| Crystal | Symmetry | Case | Functional | Remark | Result |
|---|---|---|---|---|---|
| Mg2SnZrS2O4 | I4/m, no. 87 | - | HSE06@PBE | - | calculated bandgap energy 3.38 eV |
| In2MnFeO6 | R3 | - | PET-OMat-S (machine-learned potential) | not the ground state | volume per atom 11.8 A^3/atom |
| NiAg | R-3m, no. 166 | +0.5% strain applied along the [0001] axis | PBE | - | average band velocity magnitude at EF 3.123 10⁵ m/s |
| CrSeO4 | C2/c, no. 15 | - | revPBE | - | total magnetic moment per atom 0.67 μB per atom |